According to EAM (force field), Fe₃CoPt₄Ni₄ [No. 25] ([001]–[100] shear strain: +3.6%) has an energy relative to the unstrained cell of 4.533 meV/atom and a shear stress of 3.368 GPa.

According to HSE12, SnPbAs₂ [No. 160] ([112̄0]–[11̄00] shear strain: +3.6%) has a calculated band gap of 0.00 eV.